With PBEsol with the coupling to phonons, we obtain for CoCuBe2 in P4/mmm a Sommerfeld coefficient γ of 2.49 mJ/(mol K²). Calculations on copper protactinium chloride (CuPaCl6) in R-3, no. 148 with DFT (r2SCAN) (remark: without LO-TO splitting) yield a top optical phonon of 330 cm-1. With a calculation of effective masses (r2SCAN on HSE06's structure, without spin-orbit coupling), we obtain for Tl2HgSiS4 in I-42m, no. 121 a hole mass in the lightest direction of 1.26 mₑ, a hole mass in the heaviest direction of 1.88 mₑ, a holes' distance to the next band at their edge of 0.27 eV, an electrons' least distance to the next band, among the states near their edge of 1.49 eV, a holes' least distance to the next band, among the states near their edge of 0.20 eV and a distance from the electrons' edge to the other spin's of 0.00 eV. With DFT (r2SCAN), we obtain for Ta3O6N in Cc, no. 9 a net moment of 0.00 μB/atom.